CaZn [#63] by DFT-r2SCAN -> pressure derivative of the highest mode frequency 7.6 cm-1/GPa, γ_i of the highest-frequency mode 1.41, minimum mode Grüneisen parameter for frequencies at or above 50 cm-1 0.8, incompressibility 34 GPa